First-principles data

[DFT (r2SCAN)] Y5Ir2In4 [Pbam]: electronic density of states near the Fermi level (within about 0.4 eV) = 0.511 states/eV per atom
[DFT (r2SCAN)] Pd20Te7 [R-3], Br on the Te site (Br_Te) (12-fold site), site fraction 1/14: electronic density of states near the Fermi level (within about 0.4 eV) = 0.445 states/eV per atom
[DFT (r2SCAN)] Y8SiTe3Se3 [R-3m], neutral Si interstitial (Si_i), 30-atom host supercell: electronic density of states near the Fermi level (within about 0.4 eV) = 0.404 states/eV per atom
[optB88-vdW] 2H-niobium diselenide: electronic density of states near the Fermi level (within about 0.4 eV) = 0.747 states/eV per atom
[vdW-DF3-opt1] CuFeCoGe2 [Pmma]: electronic density of states near the Fermi level (within about 0.4 eV) = 0.651 states/eV per atom
[HSEsol] Rh2WO6 [P42/mnm]: electronic density of states near the Fermi level (within about 0.4 eV) = 0.005 states/eV per atom
[BEEF-vdW] TaNbMo2S8 [Pmm2]: electronic density of states near the Fermi level (within about 0.4 eV) = 0.368 states/eV per atom
[SG4] Ca2Mg3Ir [P63/mmc], La on the Ca site (La_Ca), site fraction 1/12: electronic density of states near the Fermi level (within about 0.4 eV) = 0.606 states/eV per atom